{"compound": "BSG (Si₃₀B₈O₇₂, B:Si = 4:15)", "system": "reaction B-O + NH3 → B-NH2 + H-O of one molecule with one B-O bond, at one 1.37 Å bond picked for a low transition state, with the attacked B bonded to 3 O, and the leaving O to 1 B and 1 Si at an angle of 124° to the bond, with the molecule beside it, before it reacts", "method": "r2SCAN+rVV10", "remark": "the glass is a bond-switching model", "leaving-group distance d(B–O_lg) at the attacked B [Å]": 1.45, "B(attacked)–N(molecule) distance [Å]": 1.64, "distance d(N–H) between the molecule's N and the H being transferred [Å]": 1.03, "d(O_leaving–H_transferred) [Å]": 2.55}